Computed values

F-containing amorphous SiO2 (restructured, HF uptake of 2.8 molecules nm⁻²), 1.45 nm² surface cell | r²SCAN+rVV10 (remark: a rebuilt layer, which a real surface needn't reach; one patch of a glass that a learned potential made) | vacuum-referenced VBM of the slab's upper half: -8.39 eV | CBM of the slab's upper half vs. vacuum: -1.96 eV
bare TiN(100), C atom (bonded to 3 C) of intact adsorbed Pt(MeCp)Me3, coverage 0.86 per nm² | RPBE ΔSCF on r²SCAN+rVV10 geometries (remark: not checked against measurements; partly dissociated, with a bond stretched by over 18%) | core-level C 1s binding-energy shift (relative to C bonded to 3 C and Pt in gaseous Pt(MeCp)Me3, after adding the adsorbate-free surface's work function): -3.10 eV